Computed values

crystal, case, method, remark, "hydrogen binding energy with respect to interstitial H 5.4 Å into amorphous HfO2 (positive = bound), Fermi level in the middle of the amorphous In2O3 band gap [eV]"
V_O with added H near the a-HfO2/a-In2O3 interface, "d_int = 2.0 Å (in a-HfO2, from interface #1)", HSE06 hybrid DFT, "one site in one model; a lower structure may be missing; the passivant doesn't stay bonded at the defect; binding against interstitial H probably comes from the glass's unlike sites, not an attraction; not checked against measurements", 0.70